First-principles data

Formula, Case, Theory, Remark, Result
α-cristobalite SiO2(101) with 4.9 single silanols per nm², "reaction O-Si(nPr)Cl2* + H2O → O-Si(nPr)Cl(OH)* + HCl (co-reactant's ligand exchange; following O-H* + Si(nPr)Cl3 → O-Si(nPr)Cl2* + HCl; the grafted Si is bonded to one O of the surface), 1.63 nm² cell", transition-state theory on HSE06-D3(BJ)//r2SCAN+rVV10, r2SCAN+rVV10 missed its lab check on barriers, "log10 of the gas-surface reaction rate in s⁻¹ per free site at a reactant gas pressure of 1 Torr and 100 °C -1.1; log10 of the gas-surface reaction rate in s⁻¹ per free site at a reactant gas pressure of 1 Torr and 200 °C -0.6; log10 of the gas-surface reaction rate in s⁻¹ per free site at a reactant gas pressure of 1 Torr and 300 °C -0.2; log10 of the gas-surface reaction rate in s⁻¹ per free site at a reactant gas pressure of 1 Torr and 400 °C 0.1; log10[k(100 °C)/s⁻¹], starting from the adsorbed state 2.7; log10[k(200 °C)/s⁻¹], starting from the adsorbed state 4.7"
otherwise H-covered 4H-SiC(0001), "reaction H(g) + F* → HF(g) (abstraction by a radical) at a surface Si atom, a neighbouring Si bears H, 0.98 nm² cell", transition-state theory on r2SCAN+rVV10, this method missed its lab check on barriers, log10 of the gas-surface reaction rate in s⁻¹ per free site at a reactant gas pressure of 1 Torr and 1100 °C 0.6; log10 of the gas-surface reaction rate in s⁻¹ per free site at a reactant gas pressure of 1 Torr and 1350 °C 1.4; log10 of the gas-surface reaction rate in s⁻¹ per free site at a reactant gas pressure of 1 Torr and 1600 °C 2.1